Simulation summary

[MACE-MPA-0 (machine-learned potential)] CdZn4S4Te [R3m]: enthalpy of formation = -0.67 eV atom⁻¹
[r2SCAN meta-GGA] InGaSSe, 2D sheet: average two-dimensional elastic modulus E2D = 66.95 N/m
[GGA-PBE] Co, (10-10) thin film, about 11 Å thick, with Rh for the outermost Co: net magnetic moment μ = 1.50 Bohr magnetons per atom
[GGA-PBE] NbTiO4 [Cmmm, no. 65], (010) surface plane, 13.6 Å film: work function φ = 4.40 eV
[GGA-PBE] SnSi3S8 [C2, no. 5]: calculated bandgap = 2.26 eV
[HSE06@PBE] ZrSn2GeSi2N8 [Pm]: calculated bandgap = 2.55 eV
[DFT-LDA] In2TeSe [Cm, no. 8], 2D sheet, 1 layer: ionization energy = 5.85 eV
[r2SCAN meta-GGA] SeS [P4/mmm, no. 123]: calculated bandgap = 0.00 eV
[GGA-PBE] ScHfCo2 [Fm-3m], (110) surface, 4.4 Å film: surface energy per unit area = 1.61 J/m²
[RPBE] RhPt [R-3m, no. 166], (11-20) surface plane, 8.2 Å film: D(E) averaged from about 0.2 eV below to about 0.2 eV above EF = 1.798 states/eV per atom
[r2SCAN meta-GGA] NaGaTe2 [I4/mcm, no. 140], (101) surface plane, 7.8 Å film (remark: doubtful: it includes the strain energy of another functional's geometry): surface energy per unit area = 0.38 J/m²
[GGA-PBE] FeB-type TiSi, (100) surface plane, 6.5 Å film (remark: doubtful): D(E) averaged from about 0.2 eV below to about 0.2 eV above EF = 0.577 states/eV per atom
[r2SCAN meta-GGA] cubic CaF2, V_F⁰, 24-atom cell: mean outward relaxation of the nearest neighbours around the defect = 0.015 Å, max. displacement of host atoms = 0.015 Å
[MACE-MPA-0+D3(BJ) (machine-learned potential)] In4Se3S [C2/m, no. 12]: atomic volume = 29.6 Å³ per atom
[GGA-PBEsol] Si4CGe3 [Amm2, no. 38]: D(E) averaged from about 0.4 eV below to about 0.4 eV above EF = 0.152 states/eV per atom
[GGA-PBE] Ba3CaZn2N4 [Amm2, no. 38]: CBM effective mass = 0.76 mₑ